Q: What does HSE give for Lu$_{\mathrm{Mo}}$ in D019 MoIr$_{3}$ (1-in-6 replacement)?
A: The density of states within about 0.4 eV of the Fermi energy is 0.413 states/eV per atom.

Q: What does SCAN give for gamma-TiAl [P4/mmm]?
A: The density of states within about 0.4 eV of the Fermi energy is 0.798 states/eV per atom.

Task: estimate the r2SCAN+D3(BJ) result for a sheet of InGaS2 [Cm] (1 layer).
Answer: energy of cleavage 0.4 J/m^2

Task: estimate the r²SCAN result for alpha-tantalum hemicarbide [#164].
Answer: compression modulus 273 GPa

Q: What does r2SCAN+SOC give for the (11$\bar{2}$0) hexagonal NbPtCu surface [#187] (6.5 Å thin film)?
A: The vacuum work function is 4.8 eV.

Q: What does HSE give for RuIr2Co [I4/mmm] (remark: doubtful: it includes the strain energy of another functional's geometry)?
A: The heat of formation is 0.0 eV atom⁻¹.

Task: estimate the GGA-PBEsol result for rhombohedral Cr$_{3}$N$_{2}$ [#167].
Answer: mean atomic volume 9 A^3/atom

Task: estimate the HSE result for the (10$\bar{1}$0) trigonal PtNi$_{2}$Al$_{3}$ surface [#164] (3.6 Å thin film) (remark: doubtful).
Answer: density of states within about 0.2 eV of the Fermi energy 0.425 states/eV per atom

Q: What does r²SCAN give for neutral V$_{\mathrm{Zr}}$ in monoclinic ZrPd$_{3}$Ge$_{3}$Si [#6] (periodic cell with 32 atoms)?
A: The average nearest-neighbor outward relaxation at the defect site is -0.095 angstrom and the displacement d$_{max}$ of the most displaced host atom is 0.335 angstrom.

Task: estimate the MACE-MPA-0 (machine-learned potential) result for the (010) surface of Ru3NiAl6 [Amm2] (8.6 Å film).
Answer: surface energy σ 1.6 J/m^2

Q: What does r²SCAN give for Nb substituting for Cu in Cu2ZnSnS4 [I-42m] (1 in 10) (remark: doubtful: the moment doesn't fit the electron count, so bands are partly filled on this k-mesh)?
A: The total spin magnetic moment of the cell is 0.955 μ_B and the maximum local spin moment is 0.644 μ_B.

Task: estimate the MS-B86bl result for neutral V$_{\mathrm{Sb}}$ (5-fold site) in tetragonal Sr$_{2}$Pd$_{4}$SnSb$_{3}$ [#115] (30-atom cell, chemical potentials of the pure elements) (remark: doubtful: it includes the strain energy of another functional's geometry).
Answer: E$_{form}$ 2.8 eV

Task: estimate the HSE result for the (001) tetragonal TiPd$_{2}$ surface [#139] (17.2 Å thin film).
Answer: vacuum work function 4.6 eV

Q: What does r²SCAN give for Pd2Ni [Immm]?
A: The mean atomic volume is 14 A^3/atom.

Task: estimate the r2SCAN+rVV10 result for the (100) orthorhombic CrRu$_{3}$ surface [#59] (8.4 Å thin film).
Answer: vacuum work function 4.8 eV

Task: estimate the HISS result for Bi$_{\mathrm{S}}$ in a sheet of tantalum disulfide (1-in-24 replacement) (remark: doubtful: the cells may differ in a second way, such as a distortion that only some of them made, so their differences needn't come from the stated change).
Answer: vacuum work function 5.4 eV